Calculated properties

We ran r2SCAN+rVV10 on In2SiS3 [P-1] and found that its ΔHf is -0.57 eV per atom. When TcMoTi [Cmcm] is calculated with r2SCAN+rVV10, the ΔHf is -0.41 eV per atom.